Calculated properties

Crystal	Space group	Case	Theory	Remark	Result
hydroxylated rutile SnO₂(110) with 4.7 terminal and 4.7 bridging OH per nm²	-	surface O atom (bonded to H and Sn, and to Zn of the adsorbate; 0.1 Å above the adsorbate-free surface's top heavy atom; one of 2 alike) beside the adsorbed product of the step O-H* + O-ZnEt* → (O)2Zn* + C2H6 (earlier: ZnEt2 binds at O-H and loses Et as C2H6), coverage 0.78 per nm²	r2SCAN on r2SCAN+rVV10 geometries	the product may have lower forms	Bader charge on O in the ground state -1.26 e; QTAIM charge of O in the presence of the core hole, including the hole's charge -0.83 e; CLS_max − CLS_min for O 1s over like atoms (initial state) 0.16 eV
low quartz (SiO₂)	-	N-on-O substitution next to a C-on-Si substitution, in its lowest form at each charge	r²SCAN	not checked against measurements	acceptor ionization energy (-1/0) 3.06 eV; pressure coefficient of ε(0/-1) − EV 18 meV/GPa; pressure derivative of the (0/-1) level depth below the conduction-band minimum 75 meV/GPa
bare TiO₂(110) in the rutile structure	-	ordered monolayer of the phosphonic acid C11H26NO3P (R-PO(OH)2 → RPO3H* + H*, R = 11-aminoundecyl, H* on a surface anion), 2.61 molecules per nm², 1 per cell	BEEF-vdW on rev-vdW-DF2 geometries	not checked against measurements; sensitive to the slab's thickness	reaction energy per molecule relative to the uncoated surface and gas-phase molecules (negative = favorable) -2.71 eV
bare NiSi(010), in the setting Pnma, whose b is the shortest axis	-	O atom (bonded to C and Si, and to Ni of the surface) of intact adsorbed Si(OEt)4, coverage 0.44 per nm²	RPBE ΔSCF on r2SCAN+rVV10 geometries	its lab check passed, but had no case like this; the thin slab distorts; the surface is metastable, as it has a lower form	O 1s binding energy (referenced to the Fermi level, calibrated to one measured line) 533.31 eV
surface reaction HCHO_ads → HCO_ads + H_ads on Mo(110) with 12.5 × 10¹⁴ cm⁻² of preadsorbed CO	-	1.12 nm² cell	RPBE//rev-vdW-DF2	the barrier may be too high, as the path starts above the reactants' lowest state; the reactant is unbound in this method, so this means little	transition-state energy relative to the adsorbed reactant 0.58 eV
MoSi₂	P6₂22	C40 structure, in shear on (0001) along [01-10], other stresses relaxed	r²SCAN	treated as a metal, though r2SCAN gives it a small gap	energy increase ΔE relative to the unsheared crystal at 1.4% shear strain 1.3 meV/atom; energy increase ΔE relative to the unsheared crystal at 3.5% shear strain 8.0 meV/atom; energy increase ΔE relative to the unsheared crystal at 7% shear strain 31.7 meV/atom; energy increase ΔE relative to the unsheared crystal at 10.5% shear strain 70.5 meV/atom; energy increase ΔE relative to the unsheared crystal at 14% shear strain 123.5 meV/atom; energy increase ΔE relative to the unsheared crystal at 17.5% shear strain 189.0 meV/atom
an α-In2Se3-type monolayer of Al2SSe2 (S-Al-Se-Al-Se from the bottom)	-	the polar form is the one with its fourfold metal below, uniform polarization reversal at fixed lattice	HSE06 on r2SCAN+rVV10 geometries	not checked against measurements; not at this method's own saddle	ferroelectric switching barrier from the polar form 139.57 meV per 5-atom cell
amorphous mixed oxide of indium, gallium and zinc in the atomic proportions 3:2:1	-	O atom (neighbours Ga at 1.82 Å (which has 4 O), Ga at 1.93 Å (4 O), In at 2.08 Å (5 O); 2.7 Å from the defect) at an O vacancy (charge +2; the missing O was bonded to 2 In and 1 Ga; nearest metals In at 2.0 Å, In at 2.4 Å, Ga at 2.6 Å, Ga at 3.0 Å and Ga at 3.4 Å), 1 eV broadening, energy scale calibrated to ZnO's measured peak	r2SCAN with a full core hole	not checked against measurements; a learned potential made the glass	O K-edge absorption intensity at the top of peak 1 of 3 (as a cross section) 1.28 Mb; absolute height of the 2nd of 3 peaks in the oxygen K-edge absorption spectrum 1.01 Mb; oxygen K-edge X-ray absorption cross section at peak 3 of 3 0.36 Mb
a free-standing (101) film of 8 cation layers cut from polar orthorhombic (Pca21) ZrO2	-	polar axis c, with 1 NH3 taken up on each face per 37 Å² cell	one-shot HSE06 on r2SCAN+rVV10 orbitals and geometries	not checked against measurements; includes the effect of the field from its faces' net charge; the bare film is only metastable; it may have no barrier to the lower form; only metastable	average adsorption energy E_ads per NH₃ molecule, referenced to the clean slab (negative if favourable) -1.412 eV
HfO2	Pca21	interstitial O, net spin 1 μB at charge -1 and 0 μB at charge -2	HISS	one charge is never the lowest (negative U); such barriers missed their lab check, and real ones can be far lower	classical barrier for electron capture at charge state -1 (configuration-coordinate diagram) 0.77 eV; Marcus barrier for electron capture in charge state -1 1.06 eV; Marcus barrier height for hole trapping at the defect with charge -2 0.03 eV
reaction Rh(C2H4)2(Cp)* → Rh(C2H4)2* + (Cp)* on Rh(211) precovered with 7.9 NH per nm²	-	1.78 nm² cell	r2SCAN+rVV10//rev-vdW-DF2	the same calculation in rev-vdW-DF2 missed its lab check on clean surfaces' barriers; the slab's lower magnetic state isn't used	transition-state energy relative to the adsorbed reactant 0.62 eV
the reaction Ir(C2H4)2(Cp)* → Ir(C2H4)(Cp)* + C2H4* on Ir(111)	-	-	harmonic transition-state theory on RPBE//rev-vdW-DF2	an adsorbate's ring lies on the surface, and has nearly left its metal; only an estimate, as no saddle converged	log10 of the reverse reaction rate per site in s⁻¹ at unit coverages and 300 °C -9.6
Mg3CdTe4	P-43m	B on Cd's site, an ordered alloy	HSE	a further charge may be stable; this method missed its lab check	highest stable charge state 1 e; lower end of the stable charge-state range -1 e
amorphous InGaZnO4 with 6.9 OH per nm²	-	band of the wag of SiH2 bonded to N and O (mixed with the scissor of SiH2 bonded to N and O; one mode per cell) at the reacting site before the step O-H* + O-SiH2(NEt2)* → (O)2SiH2* + HNEt2 (earlier: SiH2(NEt2)2 binds at O-H and loses NEt2 as HNEt2), 1.2 nm² cell	GGA-PBEsol	not checked against measurements; one small patch, and a learned potential made the glass; rough, from few k-points	sum of the two in-plane components of the infrared intensity per cell 42 km/mol
Ti2AlC	P63/mmc	Au migration by the interstitial mechanism	optB86b-vdW on r2SCAN geometries	not checked against measurements	activation energy for migration within the (001) plane 0.25 eV; upper bound on the barrier to 3D long-range migration, Em 8.42 eV; formation energy of the highest transition state for Au migration, referenced to bulk Au 0.44 eV
LaF₃ surface with (0001) orientation	-	ligand transfer F* + SiI4 → I* + SiFI3, which hands I to a top La atom (originally bonded to 9 F), 1.33 nm² cell	RPBE//r2SCAN+rVV10	not checked against measurements; other bonds change too	energy change of reaction, separated reactants to products after desorption -0.31 eV; reaction energy from the separated reactants to the adsorbed products, before desorption 0.04 eV; product desorption energy -0.34 eV